Calculated properties

* N2 O1 Ti6 (P3̄1m): r²SCAN resistivity at 300 K with current parallel to a 62 μΩ cm, ρ (I ∥ c) at 300 K 35 μΩ cm
* NiIr2 (Immm): PBEsol + SOC resistivity at 300 K with current parallel to a 10 μΩ cm, 300 K resistivity in the b direction 13 μΩ cm, ρ (I ∥ c) at 300 K 14 μΩ cm
* Ba1 Sn1 Zn1 (P6₃/mmc): PBEsol + SOC resistivity at 300 K with current parallel to a 55 μΩ cm, ρ (I ∥ c) at 300 K 200 μΩ cm
* Fe3 Sc2 Si1 (P6₃/mmc): GGA-PBEsol resistivity at 300 K with current parallel to a 69 μΩ cm, ρ (I ∥ c) at 300 K 62 μΩ cm